DFT results

formula  system  method  remark  result
OH-terminated α-cristobalite SiO2(101), 4.9 single SiOH/nm²  reaction O-SiMe3* + WF6 → O-WF5* + SiMe3F (inhibitor's displacement; following O-H* + SiMe3(NMe2) → O-SiMe3* + HNMe2; the grafted Si is bonded to one O of the surface), 1.63 nm² cell  r²SCAN+rVV10  not checked against measurements  adsorption energy before reaction (negative if bound) -0.43 eV; reaction energy (from the separated reactants to the separated products) -0.25 eV; reaction energy (from the separated reactants to the adsorbed products, before desorption) -0.79 eV; desorption energy of the gaseous product 0.54 eV
silicon (100)-(2×1) with a single fluorine on each dimer atom  etch step F2(g) → F (on a further Si) + F (on its neighbour Ge and a further Si), with the surface's Ge-Si parted (the first reaction of F2 near the Si-Ge dimer bond of (*Ge)2(*GeF)SiF; Ge in place of three of the site's Si neighbours), 1.18 nm² cell  RPBE//r²SCAN+rVV10  not checked against measurements  adsorption energy before reaction (negative if bound) 0.26 eV; reaction energy (from the separated reactants to the product) -4.91 eV